Computed values

Within hybrid DFT (HSE06), N occupying the oxygen site in underdense a-InGaZnO4 (ρ = 4.75 g cm⁻³) (O site with Ga–O = 1.81 Å and In–O = 2.05, 2.21 Å before defect formation) (remark: a learned potential made the glass; not checked against measurements, and a related check on crystals missed; a single hole may be bound too weakly; one site in one model; may include the glass's own relaxation) is found to have a charge-state transition level (+1/0) under the CBM of 1.59 eV, a charge-state transition level (0/-1) under the CBM of 0.88 eV, a charge-state transition level (+1/0) referenced to the VBM of 1.17 eV and a charge-state transition level (0/-1) referenced to the VBM of 1.87 eV.